Calculated properties

ordered AgCd₀.₅Zn₁.₅GaS₄ (P1, #1), F dopant on a S site (F(S)), lattice site 1a (0.85 0.82 0.74), growth environment most favourable for its incorporation by r2SCAN with HSE06 band edges -> formation energy with Fermi level in mid gap 1.26 eV
Ag2 Ba1 S3 Se1 Sn1 (P1, #1), small electron polaron by r2SCAN+rVV10 (remark: no self-trapped carrier was found) -> trapping energy 0.00 eV